Computed values

* gas-phase dissociation IrCp(C2H4)(CO)⁺ → IrCp(C2H4)⁺ + CO: ωB97M-V//ωB97X-D3(BJ) (remark: not checked against measurements; far from the other functionals) energy of dissociation at 0 K 2.14 eV
* the gas-phase dissociation Ge(SiH3)⁺ → Ge⁺ + SiH3: ωB97M-V//ωB97X-D3(BJ) (remark: not checked against measurements) energy of dissociation at 0 K 2.57 eV
* gas-phase dissociation In(O2CH)⁺ → In + O2CH⁺ (rearranged): ωB97M-V//ωB97X-D3(BJ) (remark: not checked against measurements) energy of dissociation at 0 K 2.86 eV
* gas-phase dissociation P(vinyl)3⁺ → P(vinyl)2 + C2H3⁺: ωB97M-V//ωB97X-D3(BJ) (remark: not checked against measurements) energy of dissociation at 0 K 4.02 eV
* gas-phase dissociation PhNHMe⁺ → C6H6N (SMILES [NH]c1ccccc1) + CH3⁺, parent molecule: N-methylaniline: ωB97M-V//ωB97X-D3(BJ) (remark: not checked against measurements) energy of dissociation at 0 K 5.54 eV
* loss of Br⁻ from gaseous IrBr2⁻ to give IrBr: ωB97M-V//ωB97X-D3(BJ) (remark: not checked against measurements) energy of dissociation at 0 K 3.22 eV
* dissociation of TiI⁻ into Ti⁻ and I in the gas phase: ωB97M-V//ωB97X-D3(BJ) (remark: not checked against measurements; includes a large, rough spin-orbit shift) energy of dissociation at 0 K 4.10 eV
* gas-phase dissociation MoCl3(NMe2)⁺ → MoCl3⁺ + NMe2: ωB97M-V//ωB97X-D3(BJ) (remark: not checked against measurements) energy of dissociation at 0 K 4.23 eV
* gas-phase dissociation OsMe3⁻ → OsMe2 + CH3⁻: ωB97M-V//ωB97X-D3(BJ) (remark: not checked against measurements) energy of dissociation at 0 K 3.26 eV
* ZnCl(OH)⁺ → Cl⁺ + Zn(OH) in the gas phase: ωB97M-V//ωB97X-D3(BJ) (remark: not checked against measurements) energy of dissociation at 0 K 6.39 eV
* the gas-phase dissociation Si(SH)3⁺ → Si(SH)2 + SH⁺: ωB97M-V//ωB97X-D3(BJ) (remark: not checked against measurements) energy of dissociation at 0 K 5.62 eV
* gas-phase dissociation RhCp(py)⁺ (rearranged) → RhCp + pyridine⁺, py: pyridine: ωB97M-V//ωB97X-D3(BJ) (remark: not checked against measurements) energy of dissociation at 0 K 4.78 eV
* dissociation of gaseous SO2(OH)⁻ into SO2 and OH⁻: ωB97M-V//ωB97X-D3(BJ) (remark: not checked against measurements) energy of dissociation at 0 K 2.70 eV
* loss of H⁻ from gaseous AlHI⁻ to give AlI: ωB97M-V//ωB97X-D3(BJ) (remark: not checked against measurements) energy of dissociation at 0 K 2.60 eV
* gas-phase dissociation BHEt⁻ → BH⁻ + C2H5: ωB97M-V//ωB97X-D3(BJ) (remark: not checked against measurements; a ground state's spin is unsure) energy of dissociation at 0 K 3.45 eV
* the gas-phase dissociation C4H2⁻ → C2H⁻ + C2H, parent molecule: butadiyne: ωB97M-V//ωB97X-D3(BJ) (remark: not checked against measurements; the ion is at best metastable) energy of dissociation at 0 K 3.72 eV